| Compound | Symmetry | System | Method | Result |
|---|---|---|---|---|
| Nb2Mo3 | No. 166 | (11-20) facet, 9.0 Å thick | r2SCAN | work function Φ 4.42 eV |
| Ca5Ge3 | I4/mcm | As substituting for Ge (9-fold site), 1 in 12 | HSE06 | density of states within about 0.4 eV of the Fermi energy 0.165 states/eV per atom |
| TaPt2SeS4Te | No. 8 | - | r2SCAN+D3(BJ) | E_form -0.58 eV per atom |
| Ta2CS2 | - | sheet | rev-vdW-DF2 | density of states within about 0.4 eV of the Fermi energy 0.271 states/eV per atom |
| ordered CdSe0.375Te0.625 | No. 8 | Mn-for-Cd substitution (site 5 of 5), 1 out of 16 | PBEsol | cell spin magnetic moment 5 μB; max. atomic spin moment m_s 4.178 μB |
| TiCrIrZn | F-43m | (110) surface, 8.5 Å film | PBEsol | surface energy γ 2.41 J/m2 |
| Hf2VN2 | No. 12 | - | PBEsol | volume 12.3 Å³/atom |
| pyrite-type GeN2 | No. 205 | - | r2SCAN+D3(BJ) | theoretical largest gap near E_F 3.073 eV; theoretical electronic gap between occupied and empty levels 3.073 eV |